{"formula": "ZnEt2 adsorbed on amorphous Ta2O5 with 4.7 OH per nm²", "case": "molecular adsorption, coverage 0.79 nm⁻²", "xc": "r²SCAN+rVV10", "remark": "one small patch, and a learned potential made the glass; the surface is metastable, as it has a lower form", "length of the shortest adsorbate-to-surface Zn-O bond [Å]": 2.21, "largest change in Zn-C bond length on adsorption [Å]": 0.040}